Computed values

- tetragonal Ca₂SO (P4/mmm, tetragonal): r2SCAN (remark: doubtful: it includes the strain energy of another functional's geometry) E_mix (ref. CaO and CaS, both Fm3̄m) 297.5 meV per atom